Ti4S5 (P63/mmc): theory against experiment

Density. Measurements give 3.93 g/cm³ (X-ray density, X-ray powder diffraction). Calculations give 4 g/cm³ with r2SCAN+rVV10.